At the r2SCAN level, an O atom (neighbours Ga at 1.83 Å (which has 4 O), Ga at 1.89 Å (3 O), Ga at 1.94 Å (5 O); 2.97 Å from the defect) at an O vacancy (charge +1; the missing O was bonded to 3 Ga; nearest metals Ga at 1.8 Å, Ga at 1.9 Å, Ga at 2.5 Å, Zn at 3.1 Å and Ga at 3.4 Å) in amorphous ternary oxide containing gallium and zinc in a mole ratio of 5 to 1 (remark: not checked against measurements; a learned potential made the glass; this form is never the stable one in HSE06) shows a ¹⁷O Fermi contact term of -68.0 MHz, a ¹⁷O hyperfine principal value (smallest in magnitude) of -57.6 MHz, an intermediate-magnitude principal value of the ¹⁷O hyperfine tensor of -58.2 MHz and a principal ¹⁷O HFCC (largest in magnitude) of -88.2 MHz.